Q: What does revPBE give for Hg1 S1 Se1 Zn1 [Pmm2, No. 25] (biaxial ε_∥ = -3%, (001) plane)?
A: The E(ε) − E(0) is 8.721 meV per atom and the average in-plane stress (σ_xx + σ_yy)/2 (tensile > 0) is -1.805 GPa.